Calculated properties

LiMn3Cr2O8 (Cm)
functional: r2SCAN+U
density: 4.57 g/cm³
energy above competing phases: 15 meV/atom

Mn$_{2}$SbF (P4/mmm, tetragonal)
functional: r2SCAN+rVV10
density: 5.73 g/cm³
cohesive energy: 3.68 eV/atom
states at Fermi level: 0.128 per eV per atom

WMoTe4 (Pmma), compare: mixture
functional: PBEsol against the same mixture
energy in PBEsol above the mixture of its competing phases: 8 meV per atom

Sr$_{2}$CaBe$_{3}$Ge$_{3}$ (P$\bar{6}$m2, hexagonal)
functional: r²SCAN
net magnetic moment: 0.0 μB per atom

LuTh2H6 (I4/mmm)
functional: PET-MAD
rise of pressure for each kelvin at fixed volume and 300 K by a learned potential: 1.71 MPa/K

Cs2CrBr4 (I4/mmm)
functional: r2SCAN+U
calculated least direct gap: 2.59 eV

Tb$_{2}$PdSi$_{3}$ (Fmmm, orthorhombic)
functional: PBE
remark: 4f moments left out
net magnetic moment: 0.0 μB per atom

W3AsTe5 (R-3m)
functional: HSE06
calculated least direct gap: 1.17 eV

MnFeF$_{6}$ (C2/c, monoclinic)
functional: PET-OMat, harmonic (on a structure that the potential relaxed and DFT didn't)
lowest optical phonon at Γ (negative if imaginary) by a learned potential: -262 cm⁻¹
highest phonon at Γ without the LO shift by a learned potential: 580 cm⁻¹
lowest phonon among the waves that double the cell (negative if imaginary) by a learned potential: -250 cm⁻¹
most imaginary phonon (negative, or 0 if there is none) by a learned potential: -262 cm⁻¹
top of the phonon spectrum by a learned potential: 642 cm⁻¹

Be$_{2}$VN$_{3}$ (Cc, monoclinic)
functional: r²SCAN
formation energy: -1.1 eV per atom

TaNiSi (P$\bar{6}$2m, hexagonal)
functional: r²SCAN
shear modulus: 124 GPa
Young's modulus: 316 GPa

Li$_{4}$Co$_{7}$O$_{14}$ (C2/m, monoclinic)
functional: r2SCAN+U
largest atomic moment: 1.03 μB
magnetisation: 0.00 T
lead of parallel spins over the best other order: -17 meV per magnetic atom

Ta$_{4}$V$_{5}$Al$_{3}$ (Amm2, orthorhombic)
functional: r²SCAN
formation energy: -0.2 eV per atom

double perovskite Ba$_{2}$InSbO$_{6}$
functional: PBE
density: 6.85 g/cm³
energy above competing phases: -30 meV/atom
cohesive energy: 4.85 eV/atom
lab value: Ba2InSbO6 (tetragonal): density = 7.33 g/cm³

La$_{3}$YTe$_{6}$ (R$\bar{3}$c, rhombohedral)
functional: a learned potential, which relaxed it where DFT didn't
volume, as a learned potential alone relaxes it: 32.68 Å³ per atom
formation energy, as a learned potential alone relaxes it: -1.743 eV per atom
energy above rivals, as a learned potential alone relaxes it: 63 meV per atom

MnFeF4 (I41md)
functional: r2SCAN+U
formation energy: -2.7 eV per atom

CoRh (Pmma, orthorhombic)
functional: PBEsol
largest atomic moment: 1.69 μB
magnetisation: 0.00 T
size of the spin polarisation at Fermi level: 0.0 %
lead of parallel spins over the best other order: -14 meV per magnetic atom

RuCrBa2O6 (P63mc, hexagonal)
functional: r²SCAN
volume: 13 Å³ per atom

CsCu$_{3}$Se$_{2}$ (R$\bar{3}$m, rhombohedral)
functional: r²SCAN
volume: 30 Å³ per atom

LiNiB (Fddd)
functional: PBE
volume: 10 Å³ per atom

AcSCl (R$\bar{3}$m, rhombohedral)
functional: HSE06
calculated least direct gap: 4.35 eV

Lu$_{3}$O$_{3}$(BO$_{3}$) (Cmc2$_{1}$, orthorhombic)
functional: PBE
density: 8.62 g/cm³
cohesive energy: 6.94 eV/atom

PtTh$_{2}$Cl$_{2}$ (P$\bar{3}$m1, trigonal)
functional: r2SCAN+rVV10
density: 8.52 g/cm³
cohesive energy: 6.06 eV/atom
states at Fermi level: 0.464 per eV per atom

Mn2OIBr (I4mm, tetragonal), transition: Néel
functional: r2SCAN fit to orders, Monte Carlo
Néel temperature by the fit to orders: 220 K

Li2NiHfO4 (I-4m2)
functional: r²SCAN
density: 6.94 g/cm³
energy above competing phases: 12 meV/atom
cohesive energy: 5.73 eV/atom

SbBO$_{4}$ (I4$_{1}$/amd, tetragonal)
functional: PBE
shear modulus: 111 GPa
Young's modulus: 280 GPa

BiScV$_{2}$O$_{8}$ (I$\bar{4}$m2, tetragonal)
functional: r2SCAN+rVV10
net magnetic moment: 0.0 μB per atom

CaCdSb$_{2}$ (P2$_{1}$/m, monoclinic)
functional: r2SCAN+rVV10
formation energy: -0.6 eV per atom

MnCo$_{2}$As (Cmcm, orthorhombic)
functional: r²SCAN
formation energy: -0.1 eV per atom

Co$_{3}$W$_{4}$N$_{8}$ (P6$_{3}$/mmc, hexagonal)
functional: r²SCAN
density: 11.35 g/cm³
energy above competing phases: 55 meV/atom
cohesive energy: 5.95 eV/atom
states at Fermi level: 0.38 per eV per atom

Mg2ZrBr6 (P3m1)
functional: rev-vdW-DF2
remark: the crystal is unstable
energy to give off solid Br: 1.76 eV per Br atom

CeGdNi$_{2}$ (Amm2, orthorhombic)
functional: r²SCAN
shear modulus: 16 GPa
Young's modulus: 45 GPa